Computed values

r²SCAN+rVV10 run on unsupported (100) nanosheet comprising 6 cationic layers of orthorhombic Pbcn-Hf0.5Zr0.5O2, hkl relative to a 4.9 Å × 5.7 Å × 5.2 Å cell, alternating Hf and Zr cation planes, each surface covered with 1 HF per 30 Å² cell (remark: not checked against measurements; sensitive to the arrangement of H; the k-mesh can miss a band edge) finished: ionization energy averaged over both surfaces = 8.11 eV, EA (average of both surfaces) = 3.17 eV, calculated energy gap (counting any surface states) = 5.0 eV